r2SCAN with semicore states predicts that an O atom (bonded to 2 In, 1 Ga and 1 Zn at 1.98 to 2.31 Å) in In-Ga-Zn oxide (amorphous, 3:1:1 metal atomic ratio) (defect-free, quenched sample 2) (remark: such values missed their lab check; a learned potential made the glass) has a ¹⁷O C_Q of 3.75 MHz.
HSE06 on r2SCAN+rVV10 geometries gives a free-standing brookite TiO2(001) slab with 4 cation layers (indexed on a 9.2 × 5.4 × 5.1 Å cell, bare) (remark: not checked against measurements) a surface energy (mean of both faces) of 1.06 J/m² and an unsigned vacuum potential jump ΔV_vac between opposite faces of 0.00 eV.
ωB97M-V//ωB97X-D3(BJ) predicts that the gas-phase dissociation Ir(SiH3)(CO)4⁻ → Ir(SiH3)(CO)3⁻ + CO (remark: not checked against measurements) has a dissociation energy (T = 0 K) of 0.09 eV.
LAK on r2SCAN geometries predicts that an O atom (neighbours Zn at 1.86 Å (which has 2 O), Zn at 2.00 Å (4 O), Zn at 2.01 Å (4 O), Zn at 2.04 Å (4 O); 2.8 Å from the defect) at an O vacancy (charge +1; the missing O was bonded to 1 Ga and 2 Zn; nearest metals Zn at 1.8 Å, Ga at 1.8 Å, Zn at 2.3 Å, Zn at 2.6 Å and Zn at 3.2 Å) in amorphous InGaZnO4 (remark: not checked against measurements; a learned potential made the glass; it may ionize in a larger cell; this form is never the stable one in HSE06) has a ¹⁷O a_iso of -45.4 MHz, a smallest-magnitude ¹⁷O A-tensor principal component of -31.8 MHz, an intermediate-magnitude ¹⁷O A-tensor principal component of -31.9 MHz and a principal value of A(¹⁷O) with the largest magnitude of -72.5 MHz.
rev-vdW-DF2 gives the reaction Si(CH3)2(OH)* → Si(CH3)(OH)* + CH3* on W(110) (remark: this method missed its lab check) a reaction barrier measured from the adsorbed reactant of 0.56 eV.
DD-RSH-CAM gives a Ni_i center in wurtzite cadmium monosulfide [P63mc, no. 186] a closest nickel–sulfur distance, charge state +2 of 2.55 Å and a closest nickel–sulfur distance, charge state +1 of 2.32 Å.
LAK on r2SCAN geometries predicts that an O atom (neighbours In at 2.10 Å (which has 5 O), In at 2.20 Å (6 O), In at 2.24 Å (6 O), In at 2.25 Å (6 O); 2.66 Å from the defect) at interstitial H (charge -1; as H on metal; nearest metals Zn at 1.7 Å, In at 2.3 Å, In at 2.4 Å, In at 2.5 Å and In at 3.0 Å) in amorphous In-Ga-Zn oxide (In:Ga:Zn = 4:1:1) (remark: such values missed their lab check; a learned potential made the glass; usually not the lowest form at this charge; includes a lasting rearrangement of the glass) has a ¹⁷O C_Q of -2.26 MHz and a quadrupole asymmetry parameter η of 0.28.
r2SCAN+rVV10 gives w-ZnO:Mg with Mg at 50% of cation sites, located in every other (0001) cation plane (stress-free, Zn24Mg24O48 cell) a Bader charge of Mg (average) of 1.73 e, a Bader charge of Zn (average) of 1.27 e and a Bader charge of O (average) of -1.50 e.
transition-state theory on ωB97M-V//r2SCAN+rVV10 predicts that the reaction O-H* + benzaldehyde → O-(benzaldehyde·H)* on methylated amorphous SiO2 with 2.8 × 10¹⁴ Si-CH3/cm² and 1.4 × 10¹⁴ OH/cm² (SiOCH model) (1.45 nm² cell, gas at 10 Pa) (remark: r2SCAN+rVV10 missed its lab check on sticking probabilities; a lower, reacted state exists; one patch of a glass that a learned potential made; the product can fall back, so it assumes a further step that takes 1 s; the slab may have a lower form) has a log10 of the site-normalized net reaction rate in s⁻¹ at 150 °C, with competing channels neglected of -12.5, a log10 of the site-normalized net reaction rate in s⁻¹ at 250 °C, with competing channels neglected of -10.4, a log10 of the site-normalized net reaction rate in s⁻¹ at 350 °C, with competing channels neglected of -10.0 and a log10 of the site-normalized net reaction rate in s⁻¹ at 450 °C, with competing channels neglected of -10.5.
r2SCAN+rVV10 gives H2O on an otherwise clean Cu(100) surface (coverage 0.99 per nm², intact) a surface deformation energy of 0.03 eV, a deformation energy of the adsorbate of 0.00 eV, an interaction energy of the strained adsorbate and surface in the distortion/interaction analysis of -0.53 eV, a non-local dispersion part of the adsorption energy of -0.12 eV, a ΔZPE_ads of 0.06 eV and a highest harmonic ν̃ of the adsorbate of 3783 cm-1.
ωB97X-D3(BJ) predicts that gaseous CBrI2⁻ (singlet, anion of: bromodiiodomethyl radical) has a Hirshfeld charge q(C) of -0.26 e, a Hirshfeld charge q(Br) of -0.23 e and a Hirshfeld charge per I atom of -0.25 e.
r2SCAN+rVV10 predicts that a free-standing HfO2 slab (parent phase: polar orthorhombic Pca21, orientation: (111), cation layers: 5) (polar axis c, 1×2 cell, with 3 × (F⁻ added on the positive face and O replaced by F on the negative face) per 90 Å² cell) (remark: not checked against measurements) has an interplanar spacing of cation planes 1 and 2, indexed from the surface the polarization points toward of 2.906 Å, an interplanar spacing of cation planes 2 and 3, indexed from the surface the polarization points toward of 2.908 Å, an interplanar spacing of cation planes 3 and 4, indexed from the surface the polarization points toward of 2.931 Å and an interplanar spacing of cation planes 4 and 5, indexed from the surface the polarization points toward of 2.929 Å.
r2SCAN meta-GGA predicts that F trapped at a vacancy of Al in TiAl3 [I4/mmm] (the lowest of the inequivalent Al sites, F next to 2 Ti and 2 Al) (remark: not checked against measurements) has a binding energy E_b between the vacancy and the F interstitial (zero-point vibrations omitted, positive if binding is favourable) of 1.79 eV and an E_b of interstitial F to the vacancy (with ZPE, E_b > 0 for attraction) of 1.81 eV.
TASK on r2SCAN+rVV10 geometries predicts that a tetragonal PbZr0.5Ti0.5O3(001) film (space group P4mm) between two short-circuited SrO-terminated SrRuO3(001) electrodes (17 cation planes thick, ending in (Zr,Ti)O2, ordered alloy, cubic perovskite SrRuO3 strained to fit the film, abrupt single-domain model) (remark: the same calculation in HSE06 missed its lab check; sensitive to spin; a band edge is near the Fermi level in r2SCAN+rVV10, so carriers may spill into the film) has an electron injection barrier at the electrode from which the polarization points away of 2.62 eV, an E_C − E_F at the interface that the polarisation points towards of 0.29 eV, a p-type Schottky barrier with polarisation pointing away from the interface of 0.82 eV and a p-type SBH (polarization into the interface) of 3.15 eV.
PBEsol with spin-orbit coupling predicts that monolayer GeS in the SnS structure (at +2% strain along the zigzag axis with the other axis held, relaxed from a polar start) (remark: not checked against measurements) has a valence band maximum relative to the vacuum above (at 0.75 of the way from Γ to X) of -4.785 eV and a conduction band minimum relative to the vacuum above (at 0.80 of the way from Γ to X) of -3.342 eV.
ωB97M-V/C-PCM//B3LYP-D4 with no outer waters gives aqueous complex formation ([Pd(H2O)4]^2+ + C3H2O4^2- = [Pd(C3H2O4)(H2O)2] + 2 H2O) (ligand, in any protonation state: malonate) (remark: the same calculation in ωB97M-V/SMD missed its lab check) a log10 of the stability constant at 25 °C of 37.0.
HSE06 on r2SCAN geometries predicts that an O atom (bonded to 3 Ga at 1.83 to 2.06 Å) in amorphous In-Ga oxide (In:Ga = 1:5) (defect-free, quenched sample 2) (remark: such values missed their lab check; a learned potential made the glass) has a ¹⁷O C_Q of 5.79 MHz.
harmonic transition-state theory on rev-vdW-DF2 predicts that the elementary step cyclo[C(CHC)CCCHCHCH]* → cyclo[C(CC)CCCHCHCH]* + H* on the Mo(321) surface (remark: this method missed its lab check on barriers) has a log10 of the forward rate constant in s⁻¹ at 200 °C of 3.6, a log10 of the forward rate constant in s⁻¹ at 300 °C of 5.3, a log10 of the forward rate constant in s⁻¹ at 400 °C of 6.5 and a 300 °C reverse rate constant per site at unit coverages, log10(k/s⁻¹) of 2.7.
r2SCAN-D4//rev-vdW-DF2 predicts that solid Ga(iPr-guan)2(NMe2) (molecular crystal, space group P21/c, 4 formula units per primitive cell) (remark: the same calculation in rev-vdW-DF2 missed its lab check on differences between like compounds) has an electronic sublimation energy (no vibrational corrections) of 115.6 kJ/mol, an enthalpy of sublimation at 298 K, estimated as the static sublimation energy minus 2RT of 110.6 kJ/mol and a van der Waals (D4) contribution to the static-lattice sublimation energy of 83.1 kJ/mol.
harmonic transition-state theory on optB88-vdW//rev-vdW-DF2 predicts that CF3C(O)2CHC(CF3)O* → CHC(CF3)O* + CF3C(O)O* on Rh(111) (remark: the same calculation in rev-vdW-DF2 missed its lab check on barriers) has a log10 of the forward rate constant in s⁻¹ at 200 °C of 10.0, a log10 of the forward rate constant in s⁻¹ at 300 °C of 10.6, a log10 of the forward rate constant in s⁻¹ at 400 °C of 11.1 and a 300 °C reverse rate constant per site at unit coverages, log10(k/s⁻¹) of 1.1.
r2SCAN+rVV10 predicts that an O atom (in a molecule with no bond to the surface; bonded to C; accepting an H bond from N) of intact adsorbed HCOOH on β-Si3N4(0001) with 6.0 NH2 and 6.0 NH per nm² (coverage 0.67 per nm²) has a bond distance R(O–C) of 1.22 Å, a r(H···A) as hydrogen-bond acceptor from N–H of 2.14 Å and a height h above the top non-H atom of the adsorbate-free slab of 2.2 Å.
RPBE gives Rh4 cluster adsorbed on clean RuO2(110) (lowest form found, unreacted with the surface) (remark: the same calculation in r2SCAN+rVV10 missed its lab check; the slab's magnetism may be an artefact; its magnetic state differs between methods) an energy per atom to break the cluster up completely into isolated adatoms on the surface of 1.05 eV, an adatom detachment energy (one atom, final state an isolated adatom) of 1.80 eV, a ΔE per atom relative to bulk metal of 1.42 eV, a per-atom atomization energy of the supported cluster, to free atoms and the bare surface of 3.57 eV and an energy to split into supported clusters of 2 and 2 atoms of 2.36 eV.
r2SCAN+rVV10 gives the band of the antisymmetric C-H stretch of CH3 bonded to Si (6 modes per cell) at the reacting site after the step O-H* + SiMe3(NMe2) → O-SiMe3* + HNMe2 on Si(100)-(2×1), with one OH and one H on each dimer, and every OH on the same side of the row (1.2 nm² cell) (remark: the product may have lower forms) a mean harmonic wavenumber weighted by IR intensity of 3096 cm-1, a ν_anh (Morse estimate) of 2968 cm-1 and a harmonic frequency of the deuterated isotopologue (D replacing H) of 2289 cm-1.
r2SCAN+rVV10 predicts that one HF molecule in a-SiBCN (8 at.% H, Si28B24N54C8H10 supercell) (at one cell's lowest site, centred 1.91 Å from the nearest atom of the undisturbed glass, closest contact H to N 1.51 Å) (remark: not checked against measurements; the glass is a bond-switching model; for the intact gas, which may also react with the glass) has an E_sol (vs. free gas, < 0 if bound) of -0.78 eV and a zero-point correction to the dissolution energy of 0.05 eV.
LC-ωPBE-D3(BJ)/SMD//B3LYP-D4 predicts that the aqueous reaction HF + H10N6Si4 (SMILES N1[SiH]2N[SiH]3N[SiH]1N[SiH](N2)N3) → H11FN6Si4 (SMILES N[SiH]1N[SiH]2N[SiH](F)N[SiH](N1)N2) (undissociated molecules at 1 mol/L in pure water, no explicit solvent) (remark: checked against only a few measurements; the continuum hydrates HF too weakly) has a reaction free energy at 25 °C of -132.2 kJ/mol.
r2SCAN meta-GGA predicts that an O atom (bonded to 1 In and 3 Zn; 3.93 Å from the defect) at an O vacancy (charge +2; the missing O was bonded to 4 In; nearest metals In at 2.2 Å, In at 2.4 Å, In at 2.4 Å, In at 2.4 Å and Zn at 3.6 Å) in In-Ga-Zn oxide (amorphous, 5:1:3 metal atomic ratio) (remark: not checked against measurements; a learned potential made the glass; without the cell's charged background, about 0.2 eV higher per unit of positive charge; with the core hole its sign may differ) has an O 1s binding energy shift without final-state effects, relative to the O average in the defect-free film of 0.35 eV and an initial-state chemical shift of the O 1s XPS binding energy from the same atom's defect-free value of 0.14 eV.
rev-vdW-DF2 gives an adlayer of NH2 on Si-terminated tetragonal MoSi2(112) (1.24 nm² cell) an eΦ at an adsorbate coverage of 0.8 per nm² of 4.27 eV and a mean Bader partial charge summed over each adsorbate, at 0.8 adsorbates per square nanometer of -0.74 e.
r2SCAN+rVV10 predicts that tetragonal (P42/nmc) Hf0.5Zr0.5O2 doped with 6.25 at.% Ti (cation basis) (clamped to the polar phase's (001) plane at 0% biaxial strain, in its own lowest orientation, one quasi-random Hf15Zr15Ti2O64 cell) (remark: the tetragonal cell is distorted, and is tetragonal only on average) has a ρ of 8.049 g/cc and an effective polar optical phonon frequency of 193 cm-1.
r2SCAN+rVV10 predicts that lanthanum and tantalum co-doped ZrO2, monoclinic P21/c polymorph, 6.25% and 6.25% of cation sites respectively (stress-free, one quasi-random Zr28La2Ta2O64 cell) has a mean static dielectric constant at fixed strain of 21.3, a lowest principal static κ at fixed strain of 17.0, an intermediate principal value of the clamped static dielectric tensor of 22.6 and a maximum principal value of the clamped static dielectric tensor (constant strain) of 24.2.
PBE0-D3(BJ)/SMD//B3LYP-D4 gives Sn-O bond breaking by HF2⁻(aq) in SnO2 modeled as a Sn(OH)3-OSn(OH)3 cluster (1 further explicit water, etchant at 1 mol/L, a path on which the metal first binds the new group) (remark: this method missed its lab check; the metal has fewer neighbors than in many solids, so may react far more easily than its film; the metal may hold too few waters; with so few waters the separated reactants lie too high, so the etchant seems too reactive; ωB97M-V's barriers on metals are below measured ones; forms with a further bridge, which can be much lower, were left out) a ΔG‡(25 °C, largest rise from reactants or any earlier minimum) of 43.1 kJ/mol and a common logarithm of the transition-state theory (TST) rate per bond per second in 1 molar etchant at 25 °C of 5.2.
HSE06 hybrid DFT predicts that P on Zr's site in HfZrO4 [Cmmm] has a closest phosphorus–oxygen distance, charge state +1 of 1.56 Å, a phosphorus displacement from the lattice site in the +1 charge state of 0.69 Å, a closest phosphorus–oxygen distance, charge state -1 of 1.67 Å and a phosphorus displacement from the lattice site in the -1 charge state of 0.54 Å.
rev-vdW-DF2 on r2SCAN+rVV10 geometries gives one Ni atom on free-standing monolayer 1H-WSe2 with one W vacancy (remark: the same calculation in r2SCAN+rVV10 missed its lab check; the saddle is unconfirmed) a saddle-point energy for permeation relative to the free atom of -6.36 eV and a relative energy of the pass-through transition state (zero: adatom on pristine sheet) of -3.58 eV.